According to BEEF-vdW, Li2Ba2ZrSe3S2 in C2/m (remark: doubtful: the cell and its end members may not have kept one structure) has an enthalpy of mixing ΔH_mix from the C2/m end members Li2Ba2ZrS5 and Li2Ba2ZrSe5 of 17.44 meV atom⁻¹.